Ag3AuSn4 (Cmce) by rMS-RPBEl (remark: doubtful: it includes the strain energy of another functional's geometry) -> heat of formation -0.08 eV per atom
Cs4Cu3NiAs4 (P1) by r2SCAN -> heat of formation -0.40 eV per atom
Cu2SiSSe2 (Cmc21) by HSE06 -> heat of formation -0.46 eV per atom
CoPdGe2Si2 (R3m) by PBEsol -> heat of formation -0.31 eV per atom